Calculated properties

Crystal, Symmetry, Functional, Result
Ta4Pd5Pt, Cmmm, vdW-DF2, DOS within ~0.4 eV of EF 0.756 states/eV per atom; energy relative to the composition-weighted average of Ta2Pd3 and Ta2Pt3 in their I4/mmm forms -24.28 meV per atom
Ge8 Pb1 Sn3, Cm, DFT-PBEsol, DOS within ~0.4 eV of EF 0.149 states/eV per atom; Hill shear modulus 30.16 GPa; VRH Young's modulus 76.16 GPa; highest Γ-point phonon frequency of the simulation cell 269.2 cm-1; energy relative to the composition-weighted average of SnGe2 and PbGe2 in their Imma forms 6.633 meV per atom; ν (Hill average) 0.263